Simulation summary

Crystal & System & Method & Remark & Result \\
\hline
P at the Σ3 (112)[1-10] symmetric tilt grain boundary in fcc Ir & one solute atom per 0.72 nm² & r2SCAN & only its sign was checked against measurements & Rice-Wang change in the work of separation per solute atom (negative if embrittling) (solute at its most stable site on either fracture surface) -2.58 eV; change in the work of separation per area (solute at its most stable site on either fracture surface) -0.57 J/m² \\
Ti segregated to the coincidence interface between Cu(111) and N-terminated wurtzite AlN(000$\bar{1}$) & 0.72 nm² of interface per solute atom, surface cell ratio 13:9, relative rotation 13.9°, residual AlN strain -2.2% / -2.2% & PBEsol & the same calculation in r2SCAN missed its lab check; an idealized interface, with no sites tried inside the AlN; the fracture surfaces are metastable; the conductor would break within itself first; includes a transfer of charge that parted faces wouldn't have & Rice-Wang change in the work of separation per solute atom (negative if embrittling) (solute on the AlN fracture surface) -4.69 eV \\
B segregant at the coincidence interface between Cu(111) and β-Si$_3$N$_4$(0001) & 0.50 nm² of interface per solute atom, surface cell ratio 9:1, relative rotation 0°, residual Si$_3$N$_4$ strain -0.3% / -0.3% & PBEsol & the same calculation in r2SCAN missed its lab check; an idealized interface, with no sites tried inside the Si3N4; the fracture surfaces are metastable; the conductor would break within itself first; includes a transfer of charge that parted faces wouldn't have & Rice-Wang change in the work of separation per solute atom (negative if embrittling) (solute on the Si3N4 fracture surface) -1.90 eV \\
Cl substituting for Ru at the coincidence interface of RuAl(110) with N-terminated TiN(111) & one solute atom per 1.64 nm², matched at 13:21 surface cells, rotated by 11.3°, TiN strained by 1.7% and -1.2% & PBEsol & the same calculation in r2SCAN missed its lab check; an idealized interface, with no sites tried inside the TiN & Rice-Wang change in the work of separation per solute atom (negative if embrittling) (solute on the RuAl fracture surface) -2.47 eV \\